Computed values

Calculations on Ba2ZrSnO6 (R-3) with rigid-ion Morse (force field) (remark: doubtful) yield a mixing energy relative to BaSnO3 and BaZrO3 in the R-3c structure of -0.746 meV atom⁻¹.